{"compound": "carbon vacancy near the interface of SiO2 with the two polar faces of 4H-SiC in model 3", "system": "distance 3.2 Å into the 4H-SiC layer from interface 2, 4H-SiC C-face (000-1) / SiO2, site with 4 bonds to Si", "method": "HISS", "remark": "one site in one model; includes a wider rearrangement of the stack; involves a charge that breaks a bond of the interface's own; the same calculation in HSE06 missed its lab check", "(+2/0) charge transition level above the VBM of 4H-SiC [eV]": 1.45}